Simulation summary

## H-decorated W_In defect in the near-interface region of a-Al2O3 on bixbyite In2O3(001), 0.9 Å into the bixbyite In2O3 from interface 1
HISS results
remark: one site in one model; one charge is only metastable; the same calculation in HSE06 missed its lab check
EV-referenced ε(+1/0) of bixbyite In2O3: 4.11 eV